Calculated properties

formula, space group, theory, remark, "E_mix (ref. AgCu3O2 and KCu3O2, both R-3m) [meV/atom]"
rhombohedral Cu6AgKO4, R-3m, PBE, doubtful: the cell and its end members may not have kept one structure, 22.44